[optB88-vdW] Ga6P3As2Sb (Pmm2) (remark: doubtful: it includes the strain energy of another functional's geometry): ΔHf = -0.3 eV per atom
[r²SCAN+rVV10] hexagonal Sc₃In (P6₃/mmc, #194): density of states within about 0.2 eV of the Fermi energy = 1.761 states/eV per atom
[DFT-LDA] full-Heusler NbFe2Al (Fm-3m), +1% biaxial strain in the (110) plane: mean atomic volume = 12 Å³/atom
[r²SCAN] LaPd₄Ag₂ (I4/mmm, #139): room-temperature resistivity = 20 uOhm cm
[GGA-PBEsol] SrPtCu4 (P-6m2): mean atomic volume = 16 Å³/atom
[PET-OMat-S (machine-learned potential)] Ge3SeTe2 (P3m1), +2.4% biaxial strain in the (0001) plane: lowest optical-branch frequency at the BZ center (negative for an imaginary mode) = 47.37 cm-1
[r²SCAN] Si₂GeSn (Fmm2, #42): cell parameter a = 4.050 Å, cell parameter along the b axis = 9.707 Å, length of lattice vector c = 10.33 Å, density ρ = 4.047 g cm⁻³, average nearest-neighbor distance = 2.448 Å, shortest bond length from Ge to its first coordination sphere = 2.425 Å
[GGA-PBEsol] Sc4InB2S (P-6m2): density of states within about 0.2 eV of the Fermi energy = 0.683 states/eV per atom, Voigt–Reuss–Hill shear modulus = 37.03 GPa, E_Hill = 97.18 GPa, elastic stiffness c11 = 119.9 GPa, elastic stiffness c12 = 82.00 GPa, elastic stiffness c13 = 46.85 GPa
[HSE] Mg₃ZnSe₃Te (Pm, #6): ΔHf = -1.2 eV per atom
[r²SCAN] CaCdSe₂ (P4/mmm, #123): ΔHf = -1.5 eV per atom
[r²SCAN0] Sb₄Se₄BrCl₃ (P3m1, #156), -3.6% uniaxial strain along [1-100]: calculated smallest direct gap = 2.313 eV
[HSE] Cs₂LiSbCl₆ (Fm3̄m, #225): density ρ = 3.411 g cm⁻³, average nearest-neighbor distance = 2.860 Å, cell parameter a = 10.57 Å, average distance from the Sb site to its 6 nearest neighbors = 2.648 Å
[r²SCAN] Co₄GaAlSn₂ (Pmmm, #47) (remark: doubtful: two programs disagree under PBEsol): mixing enthalpy with respect to Pmmm Co₄GaAl₃ and Pmmm Co₄GaSn₃ = 12.11 meV per atom
[HSE] Fe₂Co₂PtNi (P4/mmm, #123): total magnetic moment per atom = 1.9 Bohr magnetons per atom
[r²SCAN] In2Bi (P63/mmc): calculated energy band gap = 0.0 eV
[MACE-MPA-0 (machine-learned potential)] BaLaHf₂O₅ (P4/mmm, #123): mean atomic volume = 15 Å³/atom